Simulation summary

hafnium vanadium oxide HfV3O9 (space group #9) by r²SCAN+U -> total magnetic moment per atom 0.08 μB per atom
V6CrMn (space group Amm2) by r2SCAN -> total magnetic moment per atom 0.21 μB per atom
Eu2RhH7 (space group C2/c) by r2SCAN -> total magnetic moment per atom 1.40 μB per atom
sodium copper iron oxide Na2CuFeO4 (space group #10) by r²SCAN+U -> total magnetic moment per atom 0.00 μB per atom
Ti-Cu-Au compound TiCuAu (space group #107) by r2SCAN -> total magnetic moment per atom 0.00 μB per atom
calcium silver fluoride CaAg2F8 (space group #124) by r2SCAN -> total magnetic moment per atom 0.00 μB per atom
Hf-Co-Ga compound Hf2Co3Ga4 (space group #69) by r2SCAN -> total magnetic moment per atom 0.00 μB per atom
silver chromium oxide Ag3Cr2O8 (space group #64) by r2SCAN -> total magnetic moment per atom 0.07 μB per atom
Mg-Co-Ga compound Mg8CoGa2 (space group #12) by r2SCAN -> total magnetic moment per atom 0.00 μB per atom
Mn2Co2RhPtAl2 (space group #115) by r2SCAN -> total magnetic moment per atom 1.16 μB per atom
niobium vanadium selenide NbV2Se4 (space group #12) by r2SCAN -> total magnetic moment per atom 0.00 μB per atom
Na4FeO3 (space group P21/c) by r²SCAN+U -> total magnetic moment per atom 0.00 μB per atom
nickel platinum germanide Ni9Pt2Ge (space group #123) by r2SCAN -> total magnetic moment per atom 0.51 μB per atom
strontium magnesium rhenium oxide Sr2MgReO6 (space group #12) by r2SCAN -> total magnetic moment per atom 0.10 μB per atom
potassium barium neptunium oxide K4BaNp3O12 (space group #229) by r2SCAN -> total magnetic moment per atom 0.00 μB per atom
barium bismuth palladium oxide Ba2BiPdO6 (space group #12) by r2SCAN -> total magnetic moment per atom 0.00 μB per atom
MnRh5B2 (space group Immm) by r2SCAN -> total magnetic moment per atom 0.00 μB per atom
CePaSi2O8 (space group #119) by r2SCAN -> total magnetic moment per atom 0.08 μB per atom
chromium manganese gold nitride Cr2MnAuN (space group #25) by r2SCAN -> total magnetic moment per atom 0.00 μB per atom
La6InSn2 (space group P-62m) by r2SCAN -> total magnetic moment per atom 0.55 μB per atom
Ba3Mn2PtO9 (space group R-3m) by r²SCAN+U -> total magnetic moment per atom 0.00 μB per atom
bismuth copper oxide BiCu2O3 (space group #12) by r²SCAN+U -> total magnetic moment per atom 0.00 μB per atom
Tl2CoCl2F2 (space group C2/m) by r²SCAN+U+rVV10 -> total magnetic moment per atom 0.00 μB per atom
sodium manganese uranium nitride Na2MnUN4 (space group #10) by r2SCAN -> total magnetic moment per atom 0.00 μB per atom